Calculated properties

| Compound | Symmetry | Case | Theory | Remark | Result | observed |
|---|---|---|---|---|---|---|
| trigonal C3 Ge3 Si4 Sn2 | P3m1, #156 | N_C center (site 2 of 3), x_N = 16.7% | r²SCAN | - | lattice parameter a 3.679 Å; c-axis lattice parameter 18.07 Å; average nearest-neighbor distance at the doped site 1.816 Å; volumetric strain based on volume per atom 0.714 % | - |
| B2NP | R3m | neutral B-on-P antisite, 52-atom cell | mBJ | doubtful | M_tot per cell 0.221 μ_B; maximum local spin moment 0.049 μ_B | - |
| trigonal N1 Nb1 Ta1 | P31m, #157 | - | DFT-LDA | - | N(E) within ~0.4 eV of EF 0.413 states/eV per atom | - |
| rock-salt YN | Fm-3m | (110) surface, 3.5 Å film | SCAN | doubtful: it includes the strain energy of another functional's geometry | surface energy per unit area 1.81 J m⁻² | - |
| tetragonal Ge1 O4 Si1 | P4̄2₁m, #113 | Sb_Ge center, substituted fraction x = 1/4 | SCAN | doubtful: it includes the strain energy of another functional's geometry | ΔE_sub 4.04 eV | - |
| CaNi4PbSi2 | P-6m2 | Fe substituting for Ni (7-fold site), 1 in 16 | GGA-PBEsol | - | ΔE_sub 0.92 eV | - |
| rhombohedral As2 Ga5 P3 | R3m, #160 | - | PBEsol+D3(BJ) | - | calculated smallest direct gap 0.789 eV | GaP0.6As0.4 (alloy, F-43m): smallest direct gap 2.16 eV (polycrystal, 1e+17 carriers per cm³, 300 K, electroreflectance) |
| 2H-WSSe | - | two-dimensional structure, 2-layer slab | PBE+D3(BJ) | - | conduction-band effective mass 0.61 m_e | - |